Simulation summary

According to r2SCAN, a neutral Y interstitial in Y4ScP5 (I4/m) (30-atom cell, from the pure elements) has a defect formation enthalpy ΔHf of 2.6 eV.
At the r2SCAN level, a (001) slab of CaLa4N4 (I4/m) (10.5 Å thin film) shows a vacuum work function of 2.2 eV.
According to PBEsol, Zn3GaO4 (I-42m) has an average DOS within approximately ±0.4 eV of the Fermi level of 0.106 states/eV per atom.
According to WC, PtCoO2 delafossite has an average DOS within approximately ±0.4 eV of the Fermi level of 0.248 states/eV per atom.
At the PBEsol level, Ta4Nb3VW4Mo4 (Amm2) shows a volume per atom of 16 A^3/atom.
According to HSEsol, Pt4Pd3Al (Fmmm) has an average DOS within approximately ±0.4 eV of the Fermi level of 0.722 states/eV per atom.
According to LDA, a (110) slab of NbRuNiAl (F-43m) (10.7 Å thin film) has a vacuum work function of 4.6 eV.
At the SOGGA11 level, Zn2SnSe2S2 (P2) shows a volume per atom of 27 A^3/atom.
According to PBEsol, substitutional silver on the thallium site in Hf2TlC MAX phase (substitution level 1/8) has an average DOS within approximately ±0.4 eV of the Fermi level of 0.376 states/eV per atom.
At the SCAN+rVV10 level, CeMnFeGe2 (I-4m2) shows an average DOS within approximately ±0.4 eV of the Fermi level of 1.329 states/eV per atom, a spin polarization near the Fermi level of 37.28 % and a largest on-site spin moment of 3.035 μB.
At the r2SCAN level, a neutral vacancy on the indium sublattice (site 2 of 2) in CsKIn2I4 (P2/m) (supercell size: 32 atoms) shows a M_tot per cell of 1 μB and a largest on-site spin moment of 0.172 μB.
According to HSE06, a (110) slab of CaSc4Pd5 (P4/mmm) (4.7 Å thin film) has a calculated band gap of 0.0 eV.
At the PET-OMat-S (machine-learned potential) level, a (100) slab of BaAu3Si (I4mm) (9.3 Å thin film) shows a surface energy γ of 0.6 J/m2.
At the PBEsol level, Sc3MnRu2 (P4/mmm) shows a magnetic moment of 0.5 μ_B/atom.
According to vdW-DF3-opt2, the (111) surface of Sc6Sn2N (Fm-3m) (20.5 Å film) has an average DOS within approximately ±0.2 eV of the Fermi level of 1.195 states/eV per atom.
According to r2SCAN+D3(BJ), Li2HfBr6 (P-31m) has a ΔHf of -1.9 eV atom⁻¹.